Simulation summary

amorphous In-Zn oxide (In:Zn = 2:1), In atom (with a share of the trapped electrons; neighbours O at 2.07, 2.40, 2.41 and 2.46 Å; nearest metal In at 3.00 Å; 1.59 Å from the defect) at an O vacancy (charge 0; the missing O was bonded to 3 In and 1 Zn; nearest metals In at 1.6 Å, In at 2.1 Å, In at 2.4 Å, Zn at 2.7 Å and In at 3.7 Å) by r2SCAN ΔSCF (remark: not checked against measurements; a learned potential made the glass; it may ionize in a larger cell) => core-level In 3d binding-energy shift (relative to its element's mean in the defect-free film) -0.47 eV